When the Cl_O defect in amorphous InGaZnO₄ (O site with Zn–O = 1.96 Å and In–O = 2.03, 2.08 Å before defect formation) is calculated with HISS (remark: a learned potential made the glass; not checked against measurements; one site in one model; the ion has left its site, so it's more like an interstitial near a neutral vacancy), the transition level (-/+) below Ec is 0.24 eV.